Simulation summary

Compound  Symmetry  System  Method  EA [eV]
Sr2AgAs2O8  C2/m, No. 12  (010) surface plane, half a layer of O termination above Sr2AgAs2O4, from the bulk band edges  HSE06  5.67
α-P3N5  C2/c  (20-1) surface, ending in half a plane of P over P and N, from the bulk band edges  HSE06  2.02
Fe3Ba4Se10  P21/c, No. 14  (001) surface plane, Se termination above Ba, from the bulk band edges  HSE06  2.62
double perovskite YSr2SbO6  -  (001) surface plane, 2 O termination above YSb, from the bulk band edges  HSE06  0.75
CsSiP2O7F  P21, No. 4  (10-1) surface plane, F termination above Si, O and CsO2, from the bulk band edges  HSE06  1.13
PbSe3  P21/m, No. 11  (001) surface plane, Se termination above Se and Se, from the bulk band edges  r²SCAN+rVV10  4.50
InSeF  C2/m, No. 12  (100) surface plane, Se termination above F, from the bulk band edges  HSE06  4.59
Mg2BaSi2O7  C2/c, No. 15  (110) surface plane, half a layer of O termination above O, from the bulk band edges  r²SCAN  1.76
monoclinic NbAlO4  C2/m, No. 12  (111) surface plane, O termination above NbO and Al, from the bulk band edges  HSE06  3.79
CaNi2O3(O2)  Pmmn  (011) surface, ending in O over O (out of NiO) and Ca, from the bulk band edges  r²SCAN  5.25
ThNa2F6  P321, No. 150  (01-11) surface plane, half a layer of F termination above F and F, from the bulk band edges  r²SCAN  2.25
Cu4P3Se4  P-1  (100) surface, ending in Cu over P, from the bulk band edges  r²SCAN  4.29
HgMg3S4  Pmn21, No. 31  (100) surface plane, Mg2S2 termination above MgHgS2, from the bulk band edges  r²SCAN  3.84
Nb3YS6  P63/mcm, No. 193  (10-11) surface plane, half a layer of Nb termination above S, S, Nb, S and Y, from the bulk band edges  HSE06  3.55
Cu3VTe3Se  R3m  (0001) surface, ending in V over 3 Te, from the bulk band edges  HSE06  3.00
V2Ta2BaO11  R-3m, No. 166  (0001) surface plane, half a layer of Ba termination above O, from the bulk band edges  HSE06  2.22
KH3S2O8  P21/c, No. 14  (010) surface plane, O termination above half a layer of S2O4, H, H, O and HO, from the bulk band edges  r²SCAN  2.22
Al2MnO4 spinel  Fd-3m, No. 227  (100) surface plane, half a layer of Mn termination above 2 O, from the bulk band edges  r²SCAN+U  1.66
SnCaSr2Te4  P2/m, No. 10  (001) surface plane, half a layer of SrSn termination above 2 Te, from the bulk band edges  r²SCAN+rVV10  1.45
CaAl12Si4O27  P-3  (11-22) surface, ending in O (out of 3 O) over half a plane of O, 2 O (out of 3 O) and O, from the bulk band edges  HSE06  1.43
AgAlTeSe  Cc  (010) surface, ending in AlSe over AgTe, from the bulk band edges  HSE06  3.82
TaAgK2S4  Fddd, No. 70  (001) surface plane, K termination above 2 S, from the bulk band edges  HSE06  2.08
GaCuTeSe  Cc, No. 9  (11-1) surface plane, Cu termination above Se, from the bulk band edges  r²SCAN+rVV10  4.34
TiSiO4  F-43m, No. 216  (100) surface plane, half a layer of O termination above Ti, from the bulk band edges  r²SCAN  3.16
K2Te3  Pnma, No. 62  (100) surface plane, Te termination above K2Te, from the bulk band edges  r²SCAN+rVV10  4.08
Rb6HgSe4  P63mc  (11-20) surface, ending in Rb over RbSe, from the bulk band edges  r²SCAN+rVV10  1.31
AuPS4  P-1, No. 2  (101) surface plane, S termination above 2 S, from the bulk band edges  HSE06  4.57
ZrCaGeO5  P-1, No. 2  (10-2) surface plane, O termination above O and O, from the bulk band edges  r²SCAN  3.57
Sr3CaO4  Cmmm  (221) surface, ending in SrCaO2 over Sr2O2, from the bulk band edges  r²SCAN  0.28
AlGa2Ag3Se6  I-4, No. 82  (105) surface plane, Ag termination above Se, Ag, GaSe, Se, GaSe, Ag, Se, Ag and AlSe, from the bulk band edges  r²SCAN  4.55
AgBaSeF  P4/nmm, No. 129  (101) surface plane, Se termination above AgF, from the bulk band edges  r²SCAN  3.23
GaInCu2Te2Se2  C2, No. 5  (11-1) surface plane, Cu termination above Te, from the bulk band edges  r²SCAN+rVV10  4.50